Simulation summary

Compound  Space group  Method  Cell parameter a [Å]  Cell length c [Å]  Density ρ [g/cc]  Mean nearest-neighbor separation [Å]
Hf2Zr2Al3  P6/mmm  r²SCAN  5.384  5.419  7.573  2.792